SiGeN2O (space group Cm) (2 + 2 superlattice) was studied in PBE, where its mean interatomic distance between silicon and its 4 nearest neighbouring atoms equals 1.729 Å and its mean interatomic distance between germanium and its 4 nearest neighbouring atoms equals 1.834 Å.